DFT results

Task: estimate the r²SCAN result for the scandium iridium telluride Sc$_{7}$Ir$_{2}$Te$_{2}$ in Imm2.
Answer: DOS at E$_{F}$ with SOC 0.55 per eV per atom

Task: estimate the r²SCAN result for intermetallic Hf$_{6}$MoAl in I4/mmm.
Answer: DOS at E$_{F}$ with SOC 0.75 per eV per atom

Task: estimate the r²SCAN result for intermetallic Hf$_{3}$TiPt$_{4}$ in Pm.
Answer: DOS at E$_{F}$ with SOC 0.55 per eV per atom and cohesive energy with SOC 6.55 eV atom⁻¹

Q: What does r2SCAN+U give for Sr$_{2}$NiSbO$_{6}$ in C2/m?
A: The DOS at E$_{F}$ with SOC is 0.02 per eV per atom.

Task: estimate the r2SCAN+rVV10 result for Y$_{4}$SiSb$_{2}$ in I-42d.
Answer: DOS at E$_{F}$ with SOC 0.54 per eV per atom

Task: estimate the r²SCAN result for intermetallic YMg$_{4}$Pt$_{15}$ in P4/mmm.
Answer: DOS at E$_{F}$ with SOC 0.95 per eV per atom and cohesive energy with SOC 5.08 eV atom⁻¹

Q: What does r²SCAN give for intermetallic Y$_{2}$Ni$_{4}$InSn$_{3}$ in P-4m2?
A: The DOS at E$_{F}$ with SOC is 0.60 per eV per atom.

Q: What does r²SCAN give for intermetallic TaAl$_{7}$ in Fm-3m?
A: The DOS at E$_{F}$ with SOC is 0.53 per eV per atom and the cohesive energy with SOC is 4.14 eV atom⁻¹.

Q: What does r²SCAN give for intermetallic Ba$_{2}$IrIn$_{6}$ in P-3m1?
A: The DOS at E$_{F}$ with SOC is 0.51 per eV per atom.

Q: What does r²SCAN give for intermetallic Ta$_{2}$AuZn in Cmm2?
A: The DOS at E$_{F}$ with SOC is 0.59 per eV per atom.

Task: estimate the r2SCAN+rVV10 result for the potassium thallium copper bromide KTl$_{2}$Cu$_{2}$Br$_{7}$ in I4/mmm.
Answer: DOS at E$_{F}$ with SOC 0.22 per eV per atom

Q: What does r²SCAN give for intermetallic Sr$_{2}$Au$_{5}$Zn$_{5}$ in Pmmm?
A: The DOS at E$_{F}$ with SOC is 0.35 per eV per atom.

Task: estimate the r²SCAN result for Y6SnAs3S2 in C2/m.
Answer: DOS at E$_{F}$ with SOC 0.23 per eV per atom

Task: estimate the r²SCAN result for Ta2NbGa in P4/mmm.
Answer: DOS at E$_{F}$ with SOC 0.51 per eV per atom

Q: What does r²SCAN give for intermetallic ScHf$_{3}$Pt$_{12}$ in P4/mmm?
A: The DOS at E$_{F}$ with SOC is 0.27 per eV per atom and the cohesive energy with SOC is 6.37 eV atom⁻¹.

Q: What does r²SCAN give for Ca2Pt4ZnSb3 in P-4m2?
A: The DOS at E$_{F}$ with SOC is 0.42 per eV per atom.